compound	system	functional	remark	result
gaseous W(CO)5(NCMe)⁺	doublet, cation of: (acetonitrile)pentacarbonyltungsten	ωB97X-D3(BJ)	-	W Hirshfeld charge 0.18 e; lowest sum of C and O Hirshfeld charges within one carbonyl ligand 0.08 e; maximum Hirshfeld ligand charge q_max(CO) 0.10 e; Hirshfeld charge on the acetonitrile ligand 0.32 e; W Hirshfeld spin population 0.63; lowest integrated Hirshfeld spin density on a single carbonyl ligand 0.04
gaseous WF5(NHtBu)⁻	doublet, anion of: (tert-butylamido)pentafluorotungsten	ωB97X-D3(BJ)	-	W Hirshfeld charge 0.66 e; least positive Hirshfeld partial charge among the fluorine atoms -0.34 e; highest q_Hirshfeld among the F atoms -0.26 e; Hirshfeld charge on the tert-butylamido ligand -0.24 e; W Hirshfeld spin population 0.79; minimum Hirshfeld spin population on any F atom 0.00
gaseous WHCl2⁻	quintet, anion of: dichlorohydridotungsten	ωB97X-D3(BJ)	-	W Hirshfeld charge -0.01 e; H Hirshfeld charge -0.17 e; least positive Hirshfeld partial charge among the chlorine atoms -0.42 e; highest q_Hirshfeld among the Cl atoms -0.40 e; W Hirshfeld spin population 3.62; H Hirshfeld spin population 0.06
gaseous WF4Cl2	name: dichlorotetrafluorotungsten	ωB97X-D3(BJ)	-	W Hirshfeld charge 0.84 e; Hirshfeld net atomic charge on each fluorine -0.16 e; Hirshfeld net atomic charge on each chlorine -0.09 e
gaseous WF2(OH)	name: difluoro(hydroxo)tungsten	ωB97X-D3(BJ)	a ground state's spin is unsure	W Hirshfeld charge 0.64 e; Hirshfeld net atomic charge on each fluorine -0.24 e; total Hirshfeld charge on the hydroxido ligand -0.15 e; W Hirshfeld spin population 2.72; Hirshfeld Nα − Nβ for each F atom 0.09; spin population (Hirshfeld) of the hydroxido ligand 0.10
gaseous WOF4	name: tetrafluorooxotungsten	ωB97X-D3(BJ)	-	W Hirshfeld charge 1.01 e; O Hirshfeld charge -0.25 e; Hirshfeld net atomic charge on each fluorine -0.19 e
gaseous W(CO)(NO)⁺	triplet, cation of: carbonyl(nitrosyl)tungsten	ωB97X-D3(BJ)	a ground state's spin is unsure	W Hirshfeld charge 0.81 e; Hirshfeld (stockholder) charge of bound CO 0.19 e; Hirshfeld charge on the nitrosyl ligand 0.01 e; W Hirshfeld spin population 2.21; Hirshfeld spin on the bound CO 0.21; Hirshfeld spin population on the nitrosyl ligand -0.43
gaseous W(PH3)	name: (phosphine)tungsten	ωB97X-D3(BJ)	a ground state's spin is unsure; the neutral has a lower form	W Hirshfeld charge -0.22 e; phosphine ligand charge (Hirshfeld) 0.22 e; W Hirshfeld spin population 3.69; integrated Hirshfeld spin density on the phosphine ligand 0.31
gaseous WI2⁺	quartet, cation of: tungsten diiodide	ωB97X-D3(BJ)	-	W Hirshfeld charge 0.56 e; Hirshfeld net atomic charge on each iodine 0.22 e; W Hirshfeld spin population 3.00; Hirshfeld Nα − Nβ for each I atom 0.00
gaseous W(CO)3(PH3)	name: tricarbonyl(phosphine)tungsten	ωB97X-D3(BJ)	-	W Hirshfeld charge 0.22 e; lowest sum of C and O Hirshfeld charges within one carbonyl ligand -0.16 e; maximum Hirshfeld ligand charge q_max(CO) -0.09 e; phosphine ligand charge (Hirshfeld) 0.21 e
gaseous WF2(OH)⁻	triplet, anion of: difluoro(hydroxo)tungsten	ωB97X-D3(BJ)	-	W Hirshfeld charge -0.07 e; Hirshfeld net atomic charge on each fluorine -0.32 e; total Hirshfeld charge on the hydroxido ligand -0.29 e; W Hirshfeld spin population 1.82; Hirshfeld Nα − Nβ for each F atom 0.07; spin population (Hirshfeld) of the hydroxido ligand 0.05
gaseous W(N2)	name: (dinitrogen)tungsten	ωB97X-D3(BJ)	a ground state's spin is unsure	W Hirshfeld charge -0.02 e; Hirshfeld charge on the dinitrogen ligand 0.02 e; W Hirshfeld spin population 3.52; Hirshfeld spin population on the dinitrogen ligand 0.47
gaseous WF5Cl⁻	doublet, anion of: chloropentafluorotungsten	ωB97X-D3(BJ)	-	W Hirshfeld charge 0.64 e; least positive Hirshfeld partial charge among the fluorine atoms -0.28 e; highest q_Hirshfeld among the F atoms -0.24 e; Cl Hirshfeld charge -0.32 e; W Hirshfeld spin population 0.77; minimum Hirshfeld spin population on any F atom 0.01
gaseous W(C6H6)(CO)3⁻	doublet, anion of: (benzene)tricarbonyltungsten	ωB97X-D3(BJ)	-	W Hirshfeld charge 0.10 e; Hirshfeld charge on the benzene ligand -0.36 e; lowest sum of C and O Hirshfeld charges within one carbonyl ligand -0.26 e; maximum Hirshfeld ligand charge q_max(CO) -0.22 e; W Hirshfeld spin population 0.05; Hirshfeld spin population on the benzene ligand 0.86
gaseous WCl5(AsH3)⁺	singlet, cation of: (arsine)pentachlorotungsten	ωB97X-D3(BJ)	-	W Hirshfeld charge 0.55 e; least positive Hirshfeld partial charge among the chlorine atoms -0.01 e; highest q_Hirshfeld among the Cl atoms 0.07 e; Hirshfeld charge on the arsine ligand 0.41 e
gaseous WH2Cl	name: chlorodihydridotungsten	ωB97X-D3(BJ)	-	W Hirshfeld charge 0.39 e; Hirshfeld net atomic charge on each hydrogen -0.11 e; Cl Hirshfeld charge -0.16 e; W Hirshfeld spin population 2.83; Hirshfeld Nα − Nβ for each H atom 0.03; Cl Hirshfeld spin population 0.11
gaseous WOS2	name: oxodisulfidotungsten	ωB97X-D3(BJ)	-	W Hirshfeld charge 0.70 e; O Hirshfeld charge -0.30 e; Hirshfeld net atomic charge on each sulfur -0.20 e
gaseous WF5(OEt)⁺	doublet, cation of: ethoxopentafluorotungsten	ωB97X-D3(BJ)	the ion is at best metastable	W Hirshfeld charge 1.08 e; least positive Hirshfeld partial charge among the fluorine atoms -0.13 e; highest q_Hirshfeld among the F atoms -0.07 e; net Hirshfeld charge on the ethoxide ligand 0.45 e; W Hirshfeld spin population 0.01; minimum Hirshfeld spin population on any F atom 0.00
gaseous WSCl2⁻	doublet, anion of: dichlorosulfidotungsten	ωB97X-D3(BJ)	a ground state's spin is unsure	W Hirshfeld charge -0.02 e; S Hirshfeld charge -0.41 e; Hirshfeld net atomic charge on each chlorine -0.28 e; W Hirshfeld spin population 0.90; S Hirshfeld spin population -0.03; Hirshfeld Nα − Nβ for each Cl atom 0.07
gaseous W(O)H2⁻	doublet, anion of: dihydridooxotungsten	ωB97X-D3(BJ)	a ground state's spin is unsure	W Hirshfeld charge -0.15 e; O Hirshfeld charge -0.43 e; Hirshfeld net atomic charge on each hydrogen -0.21 e; W Hirshfeld spin population 0.98; O Hirshfeld spin population -0.02; Hirshfeld Nα − Nβ for each H atom 0.02
gaseous W(iPr)F5⁺	doublet, in loosely held pieces, cation of: pentafluoro(isopropyl)tungsten	ωB97X-D3(BJ)	DFT may falsely share the charge between the ion's pieces	W Hirshfeld charge 1.04 e; least positive Hirshfeld partial charge among the fluorine atoms -0.13 e; highest q_Hirshfeld among the F atoms -0.06 e; W Hirshfeld spin population 0.78; minimum Hirshfeld spin population on any F atom 0.02; highest Hirshfeld-partitioned spin population at a single F center 0.07
gaseous W(NtBu)(NMe2)	name: (tert-butylimido)(dimethylamido)tungsten	ωB97X-D3(BJ)	a ground state's spin is unsure	W Hirshfeld charge 0.35 e; Hirshfeld charge on the NtBu ligand -0.25 e; q_Hirshfeld(NMe2) -0.09 e; W Hirshfeld spin population 2.92; Hirshfeld ρ_spin(NtBu) -0.02; dimethylamido ligand spin population from Hirshfeld analysis 0.09
gaseous WOF4(OMe2)⁻	doublet, anion of: (dimethyl ether)tetrafluorooxotungsten	ωB97X-D3(BJ)	-	W Hirshfeld charge 0.61 e; q_Hirshfeld(terminal O on central W) -0.39 e; Hirshfeld net atomic charge on each fluorine -0.31 e; Hirshfeld charge on the dimethyl ether ligand 0.02 e; W Hirshfeld spin population 0.83; Hirshfeld spin population on the terminal O atom bonded to the central W -0.03
gaseous WO2I2⁻	doublet, anion of: diiododioxotungsten	ωB97X-D3(BJ)	-	W Hirshfeld charge 0.43 e; Hirshfeld net atomic charge on each oxygen -0.42 e; Hirshfeld net atomic charge on each iodine -0.30 e; W Hirshfeld spin population 0.77; Hirshfeld Nα − Nβ for each O atom 0.02; Hirshfeld Nα − Nβ for each I atom 0.10